Computed values

δ-gallium monoselenide, cadmium incorporated on the gallium sublattice / the study of a defect (r2SCAN+rVV10, against HSE06's band edges) / defect formation energy for a midgap Fermi level, minimized over the allowed atomic chemical potentials: 0.38 eV
wurtzite magnesium selenide, magnesium self-interstitial / the study of a defect (r2SCAN+rVV10, against HSE06's band edges, with one trapped carrier's self-interaction removed) / defect formation energy for a midgap Fermi level, minimized over the allowed atomic chemical potentials: 0.25 eV / ΔEf of the interstitial (EF at mid-gap, μ of the pure element): 0.25 eV
black zinc diphosphide, carbon at an interstitial site / the study of a defect (r2SCAN, against HSE06's band edges) / defect formation energy for a midgap Fermi level, minimized over the allowed atomic chemical potentials: 3.02 eV / ΔEf of the interstitial (EF at mid-gap, μ of the pure element): 3.02 eV
Sr9Sn3O2 (P-3m1, No. 164), nitrogen at an interstitial site / the study of a defect (r2SCAN, against HSE06's band edges) / defect formation energy for a midgap Fermi level, minimized over the allowed atomic chemical potentials: -0.94 eV / ΔEf of the interstitial (EF at mid-gap, μ of the pure element): -3.28 eV